DFT results

With GGA-PBE, we obtain for MoRu (P4/mmm, tetragonal) (on the lattice of NbRu) an electronic density of states near the Fermi level (within about 0.2 eV) of 1.684 states/eV per atom and a Fermi velocity averaged over the Fermi surface of 3.815 10⁵ m/s.
With PW91, we obtain for ordered Mg$_{0.5}$Cd$_{0.25}$Zn$_{0.25}$O (P4/mmm, tetragonal) a ΔE$_{f}$ of -1.98 eV/atom.
With GGA-PBE, we obtain for In2PSb (R3m) a N(E$_{F}$) of 0.046 states/eV per atom.
Measurements on In0.5Ga0.5As (alloy, F-43m) find a band gap of 0.72 eV (polycrystal, 300 K, direct, n = 5e16 to 2.5e18 cm-3, photoconductivity). Calculations on ordered In$_{0.5}$Ga$_{0.5}$As (P3m1, trigonal) (on the lattice of InGaP2) with HSE yield a computed minimum direct band gap of 0.858 eV.
Calculations on TiSiCSn (P3m1, trigonal) with GGA-PBEsol yield an electronic density of states near the Fermi level (within about 0.2 eV) of 0.802 states/eV per atom, a Fermi velocity averaged over the Fermi surface of 1.827 10⁵ m/s and a maximum spin magnetic moment on a single atom of 0.000 Bohr magnetons.
With PET-OMat-S (machine-learned potential), we obtain for CuAl$_{3}$ (C2/m, monoclinic) a ΔE$_{f}$ of -0.05 eV/atom.
With r2SCAN+rVV10, we obtain for Cd$_{2}$ZnS$_{3}$ (Imm2, orthorhombic) an electron effective mass m* of 0.16 m_e.
With GGA-PBEsol, we obtain for HfCrN2 (P-6) (remark: not the ground state; doubtful) an electronic density of states near the Fermi level (within about 0.4 eV) of 0.438 states/eV per atom.